ordered InP0.25Sb0.75 (P3m1) by PET-OMat-S (machine-learned potential) → G_Hill 19.14 GPa, VRH Young's modulus 49.46 GPa, elastic stiffness c11 66.53 GPa, elastic stiffness c12 30.25 GPa, elastic stiffness c13 20.17 GPa, elastic stiffness c33 82.60 GPa
Tl2Te5 (I4/m) by optB88-vdW (remark: doubtful: it includes the strain energy of another functional's geometry) → E_form 0.0 eV/atom
ordered CdS0.75Te0.25 (Amm2), biaxial ε_∥ = +3%, (010) plane by PBE0@PBE → calculated smallest direct gap 1.749 eV
Fe2N3 (P-3m1) by GGA-PBEsol → E_form 0.1 eV/atom
YScO3 (Pnma), +4.5% biaxial strain in the (001) plane by MACE-MPA-0 (machine-learned potential) → atomic volume 13 Å³ per atom
NbSe2, 2D slab by LDA → average DOS within approximately ±0.2 eV of the Fermi level 0.869 states/eV per atom
Y2Cr2O3S3 (P-4m2), lattice fixed to that of Y2Ti2O3S3 by GGA-PBE → average DOS within approximately ±0.2 eV of the Fermi level 0.338 states/eV per atom, spin polarization near the Fermi level 93.46 %, highest spin magnetic moment among all atomic sites 2.188 μ_B
MoAs (P6_3/mmc), lattice fixed to that of CrAs by LDA → calculated bandgap energy 0.0 eV
Pd2Au (Immm) by r²SCAN → average DOS within approximately ±0.2 eV of the Fermi level 1.215 states/eV per atom
Cs2AgYCl6 (Fm-3m) by GGA-PBEsol → ν_H 0.380, polycrystalline longitudinal sound velocity 3.167 km s⁻¹
ordered Hf0.5Zr0.5O2 (P-4m2) by HSE06@PBE → calculated bandgap energy 6.3 eV
ordered NiGe0.25Si0.75 (Pm) by GGA-PBEsol → atomic volume 12 Å³ per atom